Calculated properties

[r2SCAN+rVV10] Ag2AlRu6Nb3 (#71) (remark: doubtful: the average over energy may be far from the value at the Fermi level itself, and can even change the other way): mean density of states in a window of roughly ±0.4 eV centred on E_F = 0.822 states/eV per atom
[M08-HX] GeSc4Se7 (#164), ε = +2.25% along [11-20], all other strain components zero: calculated minimum vertical band gap = 3.984 eV
[hybrid DFT (HSE06)] Mo3W2Nb4 (#164) (remark: doubtful): mean density of states in a window of roughly ±0.2 eV centred on E_F = 0.417 states/eV per atom
[DFT (PBEsol)] Sr4Ga2Ge2BiAs (Pm), on the lattice of Sr4Al2Ge2BiAs: average nearest-neighbor distance = 2.740 Å, mean distance between the gallium site and the 3 closest atoms = 2.537 Å
[mBEEF] GaCuO2 (#33), ε = -2.4% along [001], all other strain components zero: median energy of optical excitations = 4.262 eV
[hybrid DFT (HSE06)] NiWP (#189), uniaxial [0001] strain of -1.2%: calculated band gap E_g = 0.00 eV
[PET-OMat-S (machine-learned potential)] InRu2Y3 (#123): formation energy = -0.42 eV atom⁻¹
[optB88-vdW+U+SOC] Fe2YS6 (#162): magnetic moment per atom = 0.72 μ_B/atom
[vdW-DF2] HgCd3S3Se (#123): volume = 23.7 Å³ per atom
[TPSS] Al4BPAs4 (#44): calculated band gap E_g = 0.77 eV
[hybrid DFT (HSE06)] GaY (#63), uniaxial [100] strain of +2%: calculated band gap E_g = 0.00 eV
[MACE-MPA-0 (machine-learned potential)] TiCdN2 (#122): lowest q = 0 optical phonon frequency ν_opt (minus sign if imaginary) = 94.71 1/cm
[DFT (PBEsol)] Nb3P2 (P4/mbm): mean density of states in a window of roughly ±0.2 eV centred on E_F = 0.655 states/eV per atom
[rev-vdW-DF2] In2SSe2 (#164): formation energy = -0.51 eV atom⁻¹
[r2SCAN+rVV10] MnSe (#164), ε_biax = +2% in the (0001) plane: energy at which optical absorption first reaches 10 per micrometre = 2.496 eV, reflectivity at 589 nm = 25.60 %, n at 589 nm = 3.043, imaginary refractive index (589 nm) = 0.122, n at 193 nm = 2.301, imaginary refractive index (193 nm) = 1.669 [measured: unstrained MnSe (Fm-3m): refractive index 2.83 (extrapolated to infinite wavelength)]
[hybrid DFT (HSE06)] SnTiS2Se2 (#12): mean density of states in a window of roughly ±0.2 eV centred on E_F = 0.114 states/eV per atom
[DSH] GeClBr (#12), under an applied pressure of 2 GPa: calculated minimum vertical band gap = 3.600 eV
[DFT (PBEsol)] InZnY (#12): mean density of states in a window of roughly ±0.2 eV centred on E_F = 0.711 states/eV per atom
[hybrid DFT (HSE06)] Nb2FeZn (P4/mmm): mean density of states in a window of roughly ±0.2 eV centred on E_F = 0.501 states/eV per atom, mean Fermi velocity ⟨v_F⟩ = 5.265 10⁵ m/s
[DFT (PBEsol)] Y2CoNi4Si3 (P-4m2), at 6 GPa: mean density of states in a window of roughly ±0.2 eV centred on E_F = 0.824 states/eV per atom, spin polarisation in the vicinity of the Fermi level = -20.03 %, maximum local spin moment = 1.396 Bohr magnetons, magnetocrystalline anisotropy energy (positive for an easy axis) = -0.039 meV atom⁻¹, volumetric magnetocrystalline anisotropy K_mc (positive for easy axis, negative for easy plane) = -0.452 MJ/m³, orbital moment m_orb of the most strongly magnetic element = 0.096 Bohr magnetons
[DFT (PBEsol)] GaCoF6 (R-3), +1.5% uniaxial strain along [0001], other dimensions held: magnetic moment per atom = 0.50 μ_B/atom
[DFT-LDA] PbZn3S2Se2 (Pmm2): harmonic mean of the directional hole effective masses = 0.327 mₑ
[DFT (PBEsol)] Cr4Mg (I4/m) (remark: without LO-TO splitting): highest phonon wavenumber at q = 0 (without LO–TO splitting) = 388 1/cm
[HSEsol] ZnBeSi2As4 (#5) (remark: doubtful: it includes the strain energy of another functional's geometry): energy relative to the I-4 ordering = 0.384 meV atom⁻¹
[SevenNet-l3i5+D3(BJ) (machine-learned potential)] COSe (#160), ε_biax = +4.5% in the (10-10) plane: lowest q = 0 optical phonon frequency ν_opt (minus sign if imaginary) = 40.23 1/cm
[PET-OMAD-S (machine-learned potential)] In3Os (#136): K_0 = 106 GPa
[DFT (r2SCAN)] Ba3In2As2P2 (Cm), +1.5% biaxial strain in the (001) plane: volume = 31.8 Å³ per atom
[hybrid DFT (HSE06)] Hf2Cu2In2Se5S (#6): calculated band gap E_g = 0.93 eV
[hybrid DFT (HSE06)] KTe3 (#12) (remark: doubtful: it includes the strain energy of another functional's geometry): formation energy = -0.44 eV atom⁻¹
[DFT-LDA] CoCs2F5 (#123): magnetic moment per atom = 0.00 μ_B/atom
[DFT (PBEsol)] Sc2InS (P63/mmc): elastic tensor component C33 = 146.6 GPa, elastic tensor component C44 = 63.86 GPa, Poisson's ratio (Voigt–Reuss–Hill average) = 0.249, isotropic aggregate V_P = 5.559 km/s, polycrystalline transverse sound velocity = 3.216 km/s, Debye temperature derived from elastic moduli = 389.5 K
[SCAN+rVV10] WO2 (#60), with the lattice vectors of SnO2: reflectivity at 589 nm = 43.47 %, n at 589 nm = 3.183, imaginary refractive index (589 nm) = 2.242, n at 193 nm = 1.914, imaginary refractive index (193 nm) = 1.067